formula; system; method; length of the new W-Cl bond in the product [Å]
W(110), with half a layer of O in threefold hollows (2×1); "etch step *W + *OH + HCl(g) → *W-Cl + H2O(g) (HCl turning OH into H2O; once the site has reacted with 1 HCl), 1.13 nm² cell"; r²SCAN+rVV10; 2.50